First-principles data

[GGA-PBEsol] Li2Pt7Pd7 (C2), +1.5% biaxial strain in the (001) plane, other dimensions held: density of states within about 0.4 eV of the Fermi energy = 1.064 states/eV per atom, direction-averaged in-plane stress σ_ip (positive for tension) = 6.840 GPa